Si-terminated fluorite CoSi2(111) / 4 atomic planes of bcc W(110) / Si-terminated fluorite CoSi2(111) junction, layers given from bottom to top, coincidence supercell of 8:15:8 surface cells, strain ≤ 3.4%, close-packed directions rotated by 5° then 5° from one crystal to the next, both leads in the same orientation by DFT-r2SCAN (remark: an idealized interface) → interlayer spacing (between the W and the upper CoSi2) 2.08 Å, shortest W-Si distance (between the W and the upper CoSi2) 2.37 Å, shortest W-Co distance (between the W and the upper CoSi2) 2.74 Å
oxygen-vacancy–nitrogen complex near the interface of an amorphous Al₂O₃ film on amorphous InGaZnO₄, d_int = 1.6 Å (in a-InGaZnO₄, from interface #2) by DFT-HSE06 (remark: one site in one model; the glass itself may hold the carrier; includes a wider rearrangement of the stack; an unsure charge correction; this method missed its lab check) → transition level above valence band of amorphous InGaZnO4 (+3/0) 1.77 eV, transition level above valence band of amorphous InGaZnO4 (+3/-1) 1.73 eV
Mo(110) bearing 5.4 terrace Cl per nm², etch step *MoOCl + *Cl → MoOCl2(g) (the Mo is an adatom, and takes Cl from the terrace), 1.12 nm^2 surface supercell by rev-vdW-DF2//r2SCAN+rVV10 (remark: not checked against measurements) → reaction energy (to the adsorbed products, before desorption) 0.15 eV
a-HfO₂ slab with 6.7 surface OH per nm², reaction OH* + SiMe3(NHSiMe3) → hmds* + H2O (SiMe3(NHSiMe3) = hexamethyldisilazane), simulation cell cross-section 1.19 nm² by optB88-vdW//r2SCAN+rVV10 (remark: not checked against measurements; one patch of a glass that a learned potential made) → reaction energy (from the separated reactants to the adsorbed products) -0.31 eV, reaction energy (from the separated reactants to the separated products) 0.66 eV, reaction energy (from the separated reactants to the separated products, with the surface annealed) 0.37 eV, desorption energy of the gaseous product 0.97 eV
clean TiN(100), tetrakis(dimethylamido)zirconium adsorbed on a full inhibitor layer of butanethiol (bound by BuSH → C4H9S* + ½ H2; 5.6 per nm²), less one molecule per cell,, simulation cell cross-section 1.78 nm² by transition-state theory on r2SCAN+rVV10 (remark: not checked against measurements; its electronic state is in doubt; the reference layer relaxed to a lower form; with estimated vibrations) → log10 of the rate constant of molecular desorption in s⁻¹ (150 °C) 12.7
CaF₂ (Fm3̄m), Li_Ca by DFT-HSE06 (remark: not checked against measurements) → zero phonon line (electron capture at charge 0) 8.05 eV, relaxation energy (electron capture at charge 0) 3.77 eV, mean phonon energy (electron capture at charge 0) 57 meV, lower bound on the Huang Rhys factor (electron capture at charge 0) 66.0, classical barrier to nonradiative capture (electron capture at charge 0) 1.21 eV, emission peak if radiative (electron capture at charge 0) 4.28 eV
3R-stacked bilayer WS₂ (AbA BcB), stacking order: bottom → top, anions: uppercase, applied field: D/ε0 out of plane, positive direction: up, geometry: fixed by DFT (LDA) (remark: not checked against measurements) → calculated band gap at 2 V/nm 1.288 eV
the reaction HCOOH* → HCO* + OH* on Ru(0001) precovered with 1.3 (EtCp) per nm², 1.59 nm² cell by harmonic transition-state theory on RPBE//rev-vdW-DF2 → log10 of the forward rate constant in s⁻¹ (200 °C) 7.2, log10 of the forward rate constant in s⁻¹ (300 °C) 8.0, log10 of the forward rate constant in s⁻¹ (400 °C) 8.6
ZnInGaO4 (R3m), Se on O's site, ordered model, (1 Ga + 3 Zn)-coordinated O site, neutral by DFT-r2SCAN → distance from Se to Zn (the 3 nearest Zn) 2.33 Å, stretching force constant between Se and Zn (the 3 nearest Zn) 7.0 eV/Å², distance from Se to Ga (the nearest Ga) 2.37 Å, stretching force constant between Se and Ga (the nearest Ga) 7.4 eV/Å²
dissociative electron capture by gaseous AuBr₂ to give AuBr + Br⁻ by r2SCAN-D4//ωB97X-D3(BJ) (remark: not checked against measurements; includes a large, rough spin-orbit shift) → thermochemical threshold energy at 0 K -0.64 eV
gas-phase dissociative ionization e⁻ + SnH2Ph → SnHPh + H⁺ + 2 e⁻ by r2SCAN-D4//ωB97X-D3(BJ) (remark: not checked against measurements) → thermochemical threshold energy at 0 K 15.63 eV
the gas-phase reaction Sb(tBu)Cl2 → SbCl2 + tBu by PBE0-D3(BJ) → Sb-C distance to the leaving ligand in the reactant 2.187 Å, total Wiberg-Mayer bond order to the leaving ligand 0.85, relaxed force constant of the bond that breaks 172 N/m, Bader charge on the leaving ligand in the reactant -0.24 e, electronic dissociation energy to unrelaxed fragments 246 kJ/mol
Sb on Se's site in free-standing monolayer 2H-WSe2 by DFT-HSE06 (remark: a lower bound, as the guest's own compounds aren't counted; not checked against measurements) → formation energy when neutral (W-rich, with Sb from solid Sb) 1.45 eV, formation energy when neutral (Se-rich, with Sb from solid Sb) 2.42 eV
Ge(GeH₃)₂(SiH₃)-H(aq), reactant state, dash marks the bond to be attacked by ωB97M-V/SMD//B3LYP-D4 → Ge-H Wiberg bond order (bond to the leaving group) 0.96, intrinsic atomic orbital charge on the central Ge -0.03 e, intrinsic atomic orbital charge on the leaving H -0.06 e, HOMO energy -9.323 eV, LUMO energy (may be a diffuse state) 1.135 eV
amorphous SiO2 with 4.1 OH per nm², carrying the product of O-H* + WF6 → O-WF5* + HF, H2 adsorbed, 1.45 nm² cell, gas at 10 Pa by transition-state theory on HSE06-D3(BJ)//r2SCAN+rVV10 (remark: not checked against measurements; one patch of a glass that a learned potential made; the reference surface relaxed to a lower form; the slab has a lower form) → log10 of the equilibrium fractional coverage by the intact molecule, ignoring reactions (250 °C) -7.6
La₅Ni₂Al₃ (Cmcm), crystal structure from r²SCAN, cell edges b, c, a in order of increasing length by DFT-PBEsol → product ρλ of resistivity and mean free path (constant mean free path, along a) 28.9 ×10⁻¹⁶ Ω m², product ρλ of resistivity and mean free path (constant mean free path, along b) 32.6 ×10⁻¹⁶ Ω m², product ρλ of resistivity and mean free path (constant mean free path, along c) 24.1 ×10⁻¹⁶ Ω m², product ρλ of resistivity and mean free path (constant mean free path, from the conductivity's mean over directions) 28.1 ×10⁻¹⁶ Ω m²
near-interface Si dangling bond (back bonds: 2 Si, 1 O) in Al₂O₃ on Si(001), 0.6 Å into the Si from interface 1, the upper (001) face of Si against Al2O3, total charge +1, reaction: Si-H + H on an anion → bare Si + H2 by HSE06 + transition-state theory with a kT/h prefactor (remark: one path at one site in one model; this method missed its lab check) → log10 of the zero-point-corrected forward rate per second (at 125 °C) -0.8, log10 of the zero-point-corrected forward rate per second (at 400 °C) 5.0
organosilicate glass (SiCOH) with two methyl groups to three Si (modelled as Si27C18O45H54), reaction Si-O + NH3 → Si-NH2 + H-O of one molecule with one Si-O bond, at one 1.64 Å bond picked for a low transition state, with the attacked Si bonded to 3 O and 1 C, and the leaving O to 2 Si at an angle of 130° to the bond, with the molecule beside it, before it reacts by r2SCAN+rVV10 (remark: the glass is a bond-switching model) → Bader charge of the attacked Si 3.16 e, Bader charge of the leaving O -1.64 e, Bader charge of the molecule's N -1.23 e, Bader charge of the transferred H 0.41 e
hydroxylated ZrO₂(1̄11) in the monoclinic phase, with 4.5 bridging OH/nm², reaction [C2H5O]* + MoO2Cl2 → Cl* + [C2H5O]MoO2Cl at a full inhibitor layer of ethanol (bound by EtOH + OH* → C2H5O* + H2O; 4.5 per nm²), in-plane cell area 1.33 nm², pressure of the gas 10 Pa by transition-state theory on rev-vdW-DF2//r2SCAN+rVV10 (remark: not checked against measurements; no saddle was found; the products lie above the transition state; with estimated vibrations) → log10 of the reaction probability per collision (400 °C) -0.1
amorphous indium gallium zinc oxide with an atomic ratio of In:Ga:Zn = 2:1:2, O atom (neighbours Ga at 1.96 Å (which has 4 O), Ga at 1.97 Å (5 O), In at 2.43 Å (6 O), In at 2.44 Å (7 O); 2.55 Å from the defect) at interstitial H (charge -1; as H on metal; nearest metals Ga at 1.7 Å, In at 1.9 Å, In at 3.0 Å, Ga at 3.0 Å and In at 3.2 Å) by LAK on r2SCAN geometries (remark: such values missed their lab check; a learned potential made the glass; usually not the lowest form at this charge) → quadrupole coupling C_Q of ¹⁷O -2.85 MHz, field-gradient asymmetry η 0.60
adsorbate-free Rh (111) facet, C atom (bonded to O and Co, and to 3 Rh of the surface; one of 2 alike) of intact adsorbed dicobalt hexacarbonyl tert-butylacetylene, θ = 1.01 nm⁻² by r2SCAN on r2SCAN+rVV10 geometries (remark: at best metastable, as a reacted form is lower) → Bader charge of C (ground state) 0.61 e, Bader charge of C (with the core hole, counting its charge) -0.12 e, adsorbate's gain of Bader electrons with the core hole (which overstates the charge transfer) 1.12
nitrogen incorporated in place of oxygen in an amorphous In-Zn-O network (In-to-Zn ratio of 1 to 2), in place of an O atom that was bonded to four Zn atoms at 1.88, 1.92, 1.94 and 2.12 Å by HSE06 (relaxed in HSE06) (remark: a learned potential made the glass; not checked against measurements, and a related check on crystals missed; one site in one model) → reaction energy of filling the O vacancy (negative if favourable) (from ½N2, charge 0 when empty and -1 when filled, Fermi level at the conduction band minimum) 1.06 eV, reaction energy of filling the O vacancy (negative if favourable) (from ½N2, charge +2 when empty and -1 when filled, Fermi level at the conduction band minimum) 1.81 eV
WC (P6̄m2), freestanding NW (wire axis ∥ [0001], D = 0.61 nm), 8 atoms/cell, cell formula W₄C₄, 300 K, I ∥ wire axis by PBEsol on rescaled r2SCAN geometries (remark: not checked against measurements; partly reconstructed from the ideal cut; functionals differ widely on its moments) → ballistic conductance 4.08 G₀, ballistic conductance per cross-sectional area 1.08 ×10¹⁵ S/m², ratio to the bulk's ballistic conductance per area 4.42, ratio to the bulk's conductivity (at the same constant relaxation time) 6.32, share of the ballistic conductance in the majority spin channel 49 %
Si(100)-(2×1) surface with one OH and one H per dimer and all OH groups aligned on one side of the row, reaction aniline → NHPh* + H* (by N-H scission, opening one of the surface's Si-Si bonds), in-plane cell area 1.18 nm², pressure of the gas 10 Pa by transition-state theory on ωB97M-V//r2SCAN+rVV10 (remark: r2SCAN+rVV10 missed its lab check on sticking probabilities; the product can fall back, so it assumes a further step that takes 1 s; the saddle covers only part of the step) → log10 of the net rate per site in s⁻¹, ignoring competing reactions (150 °C) -6.3, log10 of the net rate per site in s⁻¹, ignoring competing reactions (250 °C) -5.3, log10 of the net rate per site in s⁻¹, ignoring competing reactions (350 °C) -5.6, log10 of the net rate per site in s⁻¹, ignoring competing reactions (450 °C) -6.6
(1̄11) face of β-ZrF₄, reaction Zr* + 4 F* + 3 SiCl4(g) → Zr vacancy + ZrFCl3(g) + 3 SiFCl3(g) at a top Zr atom (originally bonded to 6 F), 1.80 nm^2 surface supercell by r2SCAN+rVV10 (remark: this method missed its lab check on which materials etch) → overall reaction energy per atom removed 1.71 eV
Mo₃NiB₃ (Cmcm), r2SCAN-optimized geometry with lattice parameters a < b < c by HSE06 + Boltzmann transport with a constant mean free path (remark: not checked against measurements) → transverse orbital magnetoresistance Δρ/ρ (averaged over three axes, with field times mean free path at 100 T nm) 1.8 %, transverse orbital magnetoresistance Δρ/ρ (averaged over three axes, with field times mean free path at 1000 T nm) 40 %, longitudinal orbital magnetoresistance Δρ/ρ (averaged over three axes, with field times mean free path at 100 T nm) 0.76 %, longitudinal orbital magnetoresistance Δρ/ρ (averaged over three axes, with field times mean free path at 1000 T nm) 15 %
Ti-substituted Pbca Hf₀.₅Zr₀.₅O₂ (antipolar orthorhombic), Ti/(all cations) = 6.25%, in-plane cell vectors of the polar phase's (001) plane scaled by 0% biaxial strain, own orientation of lowest energy, one special quasi-random Hf₁₅Zr₁₅Ti₂O₆₄ cell by DFT-r2SCAN (remark: not checked against measurements) → shortest edge of the pseudocubic cell 5.004 Å, middle edge of the pseudocubic cell 5.031 Å, longest edge of the pseudocubic cell 5.265 Å
isolated neutral Si–Kr atom pair, most stable electronic state found within the spin-unrestricted approach by scalar-relativistic r2SCAN → net number of unpaired spins (1.2 Å apart) 2, net number of unpaired spins (1.3 Å apart) 2, net number of unpaired spins (1.4 Å apart) 2, net number of unpaired spins (1.5 Å apart) 2, net number of unpaired spins (1.6 Å apart) 2, net number of unpaired spins (1.8 Å apart) 2
gaseous POBr, name: bromooxophosphorus by ωB97M-V//ωB97X-D3(BJ) → change in the cation's energy on relaxing from the neutral's geometry -0.14 eV, change in the anion's energy on relaxing from the neutral's geometry -0.31 eV
the gas-phase dissociation GaMe(hfac) → GaMe + hfac, hfac: hexafluoroacetylacetonato by B2GP-PLYP-D3(BJ)//ωB97X-D3(BJ) (remark: not checked against measurements) → bond dissociation energy at 0 K 3.52 eV
gas-phase dissociative ionization e⁻ + GeMe3(NEtMe) → GeMe2(NEtMe) + CH3⁺ + 2 e⁻ by PBE0-D3(BJ)//ωB97X-D3(BJ) (remark: not checked against measurements) → thermochemical threshold energy at 0 K 13.15 eV
CH₃CHCH(a) → CH₃CCH(a) + H(a) on NiAl(110)-Al/Ni by r2SCAN+rVV10//rev-vdW-DF2 (remark: not checked against measurements) → reaction energy (each species adsorbed separately) -0.42 eV